Simulation summary

Formula	Symmetry	Case	Theory	Remark	Formation energy [eV/atom]
Mg2TiGeO6	R3	-	GGA-PBE	-	-2.50
ThVB4	Cmmm, No. 65	-	LAK	doubtful: it includes the strain energy of another functional's geometry	-0.69
ZrTiGe2S8	Immm	-	DFT-LDA	doubtful: it includes the strain energy of another functional's geometry	-0.79
Sc3SbTe6	R3m	-	vdW-DF-cx	-	-0.96
Mg2ZrTiO6	Fm-3m, No. 225	-	SevenNet-l3i5 (machine-learned potential)	-	-2.45
CuGaSSe	Cc, No. 9	-	GGA-PBE	-	-0.53
Sc2Ge2O5	P-3m1, No. 164	-	rVV10	-	-2.34
ordered W0.5Mo0.5	Imma, No. 74	initial structure: C2/m	r2SCAN+SOC	doubtful: it includes the strain energy of another functional's geometry	0.01